Simulation summary

formula, symmetry, case, functional, remark, result, experiment
monoclinic Mg₃Al₃Cd, "Cm, no. 8", -, optB86b-vdW, doubtful: it includes the strain energy of another functional's geometry, energy of mixing from Mg3Al4 and Mg3Cd4 in the C2/m structure 13.35 meV/atom, -
(101̄0) rhombohedral ordered Si₀.₅Ge₀.₅ surface, "R3̄m, no. 166", "film thickness: 5.7 Å, termination: H", DFT-PBEsol, -, electron affinity 3.35 eV, -
Si (silicon), -, "(001) facet, film thickness: 21.7 Å, termination: H", DFT-PBEsol, -, computed smallest direct gap 0.680 eV, bulk Si (Fd-3m): smallest direct gap = 3.34 eV (at zone centre)
Hf3S3Te2Se, -, sheet, DFT-HSE06, doubtful: it includes the strain energy of another functional's geometry, energy of mixing from HfSTe and HfSSe as such sheets -7.328 meV/atom, -